| crystal | space group | case | method | remark | result |
|---|---|---|---|---|---|
| Y12Sn5S28 | P1 | - | r2SCAN+rVV10 | - | net magnetic moment 0.00 μB per atom |
| Li2SiOS2 | Cmc21, orthorhombic | - | r²SCAN | - | electronic permittivity by r2SCAN 3.40 |
| Y2Ti2O5S2(1 0 0) | I4/mmm, tetragonal | - | r²SCAN | - | semilocal ionisation energy 5.22 eV; semilocal electron affinity 4.07 eV |
| AgIn3As2S2 | P-4m2, tetragonal | - | r2SCAN+rVV10 | - | net magnetic moment 0.00 μB per atom |
| Mg15BeW8O40 | Cm, monoclinic | - | r2SCANh | - | formation energy -2.63 eV per atom |
| YAlN2 | Pna21, orthorhombic | - | HSE06 | - | theoretical band gap 3.51 eV |
| scheelite-type HfSiO4(0 0 1) | I41/a, tetragonal | - | r²SCAN | - | surface energy 1.19 J/m² |
| Mg15Hf48FeN16 | Fmm2 | - | PBEsol | - | density 11.08 g/cm³; energy above competing phases 100 meV/atom; states at Fermi level 0.55 per eV per atom |
| ScPt2In2 | P-3m1, trigonal | - | r2SCAN+rVV10 | - | net magnetic moment 0.00 μB per atom |
| Ag3TeS | P21/c, monoclinic | - | HSE06 | - | theoretical least direct gap 1.20 eV |
| LiGdZn2Ge2(0001) | P-3m1, trigonal | - | r²SCAN | - | surface energy 0.64 J/m² |
| Mn3Al2B2 | Cmmm, orthorhombic | treated as non-magnetic | r²SCAN | - | density 5.84 g/cm³; cohesive energy 4.40 eV/atom; states at Fermi level 0.759 per eV per atom |
| Hf3Zr2N4 | C2/m, monoclinic | Ca as a dilute alloying solute | r²SCAN | - | heat of solution of Ca 0.68 eV; heat of solution of Ca at saturation 0.68 eV; change of volume by one atom of Ca 4.2 Å³ |
| CuIn5Te8(1 0 1) | C2, monoclinic | - | the study of adsorption in HSE06+D4 (starting from r2SCAN's structures) | - | adsorption energy of CO by HSE06+D4 -0.74 eV |
| SmNbN2(1 1 1) | Pnma, orthorhombic | - | r²SCAN | - | work function 3.08 eV |
| CuGaTeS | I212121 | (102) surface | r²SCAN | on (102), C next to Ga, H to Ga and S | barrier to splitting gaseous CH4 in r2SCAN 1.682 eV; barrier to splitting adsorbed CH4 in r2SCAN 1.77 eV; transition-state energy for splitting CH4 in r2SCAN 1.68 eV |
| Ag24CoSb7O32 | P1 | - | r²SCAN | the magnetic order is undecided | largest atomic moment 0.84 μB; magnetisation 0.03 T; lead of parallel spins over the best other order 1 meV per magnetic atom |
| Er2(SeO3)3 | P-1, triclinic | - | r²SCAN | 4f moments left out | net magnetic moment 0.00 μB per atom |
| LaTiN2(0 0 1) | Pmmn, orthorhombic | - | r²SCAN | - | adsorption energy of whole H2O in r2SCAN -1.01 eV |
| CuGa2AsSe2 | I-4m2, tetragonal | - | r²SCAN | - | theoretical band gap 0.19 eV |
| Ba4Ag | P4/nbm | - | r²SCAN | - | net magnetic moment 0.00 μB per atom |
| Cd3ZnTe4 | I-42m | - | HSE06 | - | theoretical least direct gap 1.71 eV; theoretical band gap with spin-orbit coupling 1.41 eV |
| MgCd4Te5 | I-4, tetragonal | - | r²SCAN | - | formation energy -0.67 eV per atom |
| EuSbO4 | P21/c, monoclinic | - | r2SCAN+rVV10 | the magnetic order is undecided | largest atomic moment 5.94 μB; magnetisation 0.91 T; lead of parallel spins over the best other order 0.0 meV per magnetic atom |